DFT results

Formula & Symmetry & Case & Functional & Remark & Result \\
\hline
AlIn$_{3}$N$_{2}$Sb$_{2}$ & Pmm2 & -2.4% uniaxial deformation along [010] & GGA-PBEsol & - & density of states within about 0.2 eV of the Fermi energy 0.381 states/eV per atom; E$_{strain}$ 2.592 meV per atom; uniaxial stress (tension positive) -1.393 GPa \\
TiTaB$_{2}$ & R$\bar{3}$m & - & rSCAN & - & density of states within about 0.2 eV of the Fermi energy 0.342 states/eV per atom; average band velocity magnitude at E$_{F}$ 7.129 10⁵ m/s \\
GaAs & - & sheet & PBE+D3 & doubtful & density of states within about 0.2 eV of the Fermi energy 0.117 states/eV per atom \\
Nb$_{2}$Hf$_{2}$CN$_{3}$ & Pm & ε$_{biax}$ = +0.75% in the (001) plane & GGA-PBEsol & - & density of states within about 0.2 eV of the Fermi energy 0.316 states/eV per atom; E$_{strain}$ 1.963 meV per atom; ⟨σ$_{∥}$⟩ (tension positive) 3.925 GPa \\
RuHfSr$_{2}$O$_{6}$ & C2/m & - & GGA-PBEsol & - & density of states within about 0.2 eV of the Fermi energy 0.275 states/eV per atom; DOS spin polarization near E$_{F}$ -96.75 %; largest on-site spin moment 1.059 μ_B \\
MgSr & Pm$\bar{3}$m & 2 GPa & GGA-PBE & - & density of states within about 0.2 eV of the Fermi energy 0.838 states/eV per atom; average band velocity magnitude at E$_{F}$ 4.706 10⁵ m/s \\
γ-CuTi-type AgZr & - & ε$_{biax}$ = -1.5% in the (100) plane & DFT-LDA & - & density of states within about 0.2 eV of the Fermi energy 0.561 states/eV per atom; average band velocity magnitude at E$_{F}$ 4.939 10⁵ m/s; E$_{strain}$ 3.971 meV per atom; ⟨σ$_{∥}$⟩ (tension positive) -2.244 GPa \\
VZrSe4 & P-6m2 & on the lattice of VReSe4 & rev-vdW-DF2 & - & density of states within about 0.2 eV of the Fermi energy 0.430 states/eV per atom; DOS spin polarization near E$_{F}$ -17.49 %; largest on-site spin moment 0.839 μ_B \\